Calculated properties

1. Ag, thin (001)-oriented layer, approximately 10 Å thick, with Ir on the outermost Ag sites: PBE spin polarisation near the Fermi level -55.06 %, largest spin moment on one atom 1.203 μB
2. BiSb3Te6, arsenic at the tellurium position (site 1 of 6) in a sheet, on 1 of 12 sublattice sites: PBEsol (remark: doubtful: it includes the strain energy of another functional's geometry) substitution energy 0.93 eV
3. Sc3InAl2N6 in C2/m: PET-OMat-S (machine-learned potential) volume 10.8 Å³/atom
4. CdZn2S3 in I-4m2, (100)-oriented surface, film thickness 5.9 Å: LDA ionization energy 5.87 eV
5. ScSbSe2Te in R3m: PBE+D3(BJ) elastic constant C33 68.67 GPa, elastic constant C44 27.18 GPa, Poisson's ratio (Hill average) 0.240
6. Mo5Ge3 in I4/mcm, indium at the germanium position (next to 2 Ge and 8 Mo), 8.33% In-doped: PBE density of states within about 0.4 eV of the Fermi level 0.653 states/eV per atom
7. monoclinic HfO2 in P21/c, (001)-oriented surface, film thickness 5.3 Å: HSE06+D3(BJ) electron affinity 2.24 eV; vs measured: HfO2 (phase not stated): electron affinity 2.5 eV
8. Fe4HfMnO8 in F-43m: PBE (remark: not the ground state) net moment 1.57 μB/atom